Computed values

WC predicts that B2 ScMg [Pm-3m] has a DOS within ~0.4 eV of EF of 1.136 states/eV per atom.
GFN1-xTB (tight binding) gives TaNbW2S8 [Pmm2] (+3% biaxial strain in the (010) plane) a DOS within ~0.4 eV of EF of 0.564 states/eV per atom, a ΔE vs. the undeformed cell of 18.60 meV/atom and a mean in-plane stress σ∥ (positive = tensile) of 5.222 GPa.